Calculated properties

Q: What does PET-MAD-S 1.6 (machine-learned potential) give for Sn2STe in P4/nmm (at 3 GPa)?
A: The volume is 27.1 Å³/atom.

Q: What does DFT-LDA give for CuAu-ordered GaAlAs2 in P-4m2?
A: The lowest optical phonon at the zone centre (negative if imaginary) is 85.24 cm⁻¹.